EuIn2Ni9 in P4/mbm by r2SCAN -> mean Eu Bader volume 17.2 Å^3, mean Ni Bader volume 12.6 Å^3, mean In Bader volume 16.3 Å^3
AmCoFrSe3 in Cmcm by r²SCAN+rVV10 -> EFG tensor eigenvalue Vzz for Fr 14.4 ×10²¹ V/m², EFG asymmetry parameter η at the Fr site 0.90, EFG tensor eigenvalue Vzz for Co 2.38 ×10²¹ V/m², EFG asymmetry parameter η at the Co site 0.91, magnitude of the Co quadrupole coupling constant 24.2 MHz, highest zero-field quadrupole resonance frequency of the Co nuclei 4.72 MHz
Sc3Ni4Si4 in Immm by r2SCAN (remark: metallic, and in good metals electrons carry most of the heat) -> Wiedemann–Franz electronic thermal conductivity at 300 K 21 W m-1 K-1, Pugh's ratio B/G 1.49, longitudinal speed of sound 7.45 km/s, transverse elastic wave velocity vt 4.44 km/s, Debye velocity 4.91 km/s, ΘD 606 K, minimum phonon thermal conductivity 1.6 W m-1 K-1
Ti6VRu5 in Immm by r2SCAN -> total magnetic moment per atom 0.0 μ_B/atom
Ga2Ti3Zn2 in Cmmm by r2SCAN -> ΔHf -0.4 eV atom⁻¹
Ga3Zn in Pm-3m by r2SCAN -> Zn 3d orbital occupancy per atom 10, occupied Zn 3d band center relative to the Fermi level -7.76 eV, Ga 4s orbital occupancy per atom 1.3, occupied Ga 4s band center relative to the Fermi level -5.55 eV, Ga 4p orbital occupancy per atom 2.1, occupied Ga 4p band center relative to the Fermi level -4.48 eV
Ca2Pt2InGe3 in Cm by r2SCAN -> abs. cross section per particle volume (small sphere in water, 400–700 nm) 17 μm²/μm³, abs. cross section per particle volume (small sphere in water, 700–1350 nm) 7.8 μm²/μm³
Cu3Mn3O8 in P4332 by r²SCAN+U -> total magnetic moment per atom 0.6 μ_B/atom
Ca3RhSn in Fmmm by r2SCAN -> EFG tensor eigenvalue Vzz for Rh -8.31 ×10²¹ V/m², EFG asymmetry parameter η at the Rh site 0.89, EFG tensor eigenvalue Vzz for Sn 5.77 ×10²¹ V/m², EFG asymmetry parameter η at the Sn site 0.36
AuI4NaO12 in P1 by r2SCAN -> energy separation between the two highest valence bands 0.02 eV
ScAg2In4 in P4/mmm by r2SCAN -> elastic stiffness constant C11 120 GPa, elastic stiffness constant C12 32.7 GPa, elastic stiffness constant C13 55.5 GPa, elastic stiffness constant C33 108 GPa, elastic stiffness constant C44 35.8 GPa, elastic stiffness constant C66 18.8 GPa
AlGe3Rh4Y2 in P-4m2 by r2SCAN -> mean Y Bader volume 15.3 Å^3, mean Rh Bader volume 21.8 Å^3, mean Al Bader volume 7.5 Å^3, mean Ge Bader volume 16.4 Å^3
In2SnZn in P4/mmm by r2SCAN -> interband imaginary permittivity ε″ at 0.5 eV 56, interband imaginary permittivity ε″ at 0.75 eV 39, interband imaginary permittivity ε″ at 1 eV 56, interband imaginary permittivity ε″ at 1.25 eV 55, interband imaginary permittivity ε″ at 1.5 eV 31, interband imaginary permittivity ε″ at 2 eV 22
F3Li2MnO in P41 by r²SCAN+U -> hull distance 49 meV per atom, ρ_calc 3.28 g cm⁻³
AlNb2Ti6 in C2/m by r2SCAN -> elastic stiffness constant C44 72.2 GPa, elastic stiffness constant C55 48.4 GPa, elastic stiffness constant C66 71.1 GPa, elastic stiffness constant C15 8.3 GPa, elastic stiffness constant C25 -10.8 GPa, elastic stiffness constant C35 2.4 GPa
BiHgRbTe3 in Cmcm by r²SCAN+rVV10 -> DOS-weighted average of E − E_VBM over occupied Hg 5d states -6.67 eV, Te 5s orbital occupancy per atom 1.9, DOS-weighted average of E − E_VBM over occupied Te 5s states -10.35 eV, Te 5p orbital occupancy per atom 4.7, DOS-weighted average of E − E_VBM over occupied Te 5p states -1.63 eV